compound, system, theory, remark, "log10 of the net rate per site in s⁻¹, ignoring competing reactions (150 °C)", "log10 of the net rate per site in s⁻¹, ignoring competing reactions (250 °C)", "log10 of the net rate per site in s⁻¹, ignoring competing reactions (350 °C)", "log10 of the net rate per site in s⁻¹, ignoring competing reactions (450 °C)"
a-SiO2 with an OH site density of 4.1 sites/nm², "reaction PhPO3H2 → C6H6O3P* + H* (by O-H scission, opening one of the surface's Si-O bonds; PhPO3H2 = phenylphosphonic acid), surface cell area 1.45 nm², p = 10 Pa", transition-state theory on r2SCAN+rVV10, "this method missed its lab check on sticking probabilities; one patch of a glass that a learned potential made; the product can fall back, so it assumes a further step that takes 1 s; the slab has a lower form; with estimated vibrations", -4.1, -3.9, -5.7, -7.2